Simulation summary

Formula; Symmetry; Case; measured; Theory; Remark; Result
LaSeO3F; No. 11; (010) surface plane, slab thickness = 11.1 Å; -; HSE06; doubtful: the cells may differ in a second way, such as a distortion that only some of them made, so their differences needn't come from the stated change; computed direct band gap 5.517 eV
BaMoF6; -; (11-20) slab, ca. 11 Å thick, in the ordered crystal's own setting, outermost F sites occupied by Br; -; HISS; -; conduction band minimum below the vacuum level 6.85 eV
ScNi2P2; I4/mmm; (100) surface, 3.7 Å film; -; PBEsol; -; computed electronic band gap 0.00 eV
NaCu2CaYS4; No. 111; -; -; PET-OMAD-S (machine-learned potential); -; V/N 22.9 Å³/atom
HfZr3Se6Te2; No. 156; neutral interstitial Se, relative to the pure elements, supercell of 36 atoms; -; r2SCAN; doubtful: it includes the strain energy of another functional's geometry; E_f 1.81 eV
Ta2RuPt; No. 12; (001) surface plane, slab thickness = 4.8 Å; -; AM05; -; computed electronic band gap 0.00 eV
Mg2RuGa3; No. 166; substitutional Al on the Ga site, 1 in every 12 substituted; -; LDA; doubtful: it includes the strain energy of another functional's geometry; substitution energy -0.06 eV
PdPtAg2O4; No. 10; -; -; TPSS; doubtful: it includes the strain energy of another functional's geometry; mixing energy relative to PdAgO2 and PtAgO2 in the P2/m structure 14.19 meV atom⁻¹
Sc4RuPd3; No. 123; -; -; HSE06; doubtful: it includes the strain energy of another functional's geometry; formation energy -1.02 eV atom⁻¹
LaPd2Au; No. 51; -; -; PBEsol+DMFT; -; maximum long-time d-shell magnetic moment in the paramagnetic phase 0.019 μ_B
stannite Cu2HgSiTe4; I-42m; -; a = 6.092, c = 11.831 Å (tetragonal), density = 6.5416 g/cm³ (tetragonal, calculated from X-ray cell); PBEsol; -; "unit-cell parameter a 6.113 Å; cell parameter along the c axis 11.77 Å; calculated density 6.537 g/cc; average nearest-neighbor distance 2.585 Å; minimum distance between any two atoms 2.548 Å"
SrCu2As2; -; (100) slab, ca. 11 Å thick, in the ordered crystal's own setting, outermost Cu sites occupied by Pd; -; PBEsol; -; "average nearest-neighbor distance 2.571 Å; thickness between the outermost atoms 8.925 Å; distance from a substituent to the closest unsubstituted atom of the slab 2.463 Å"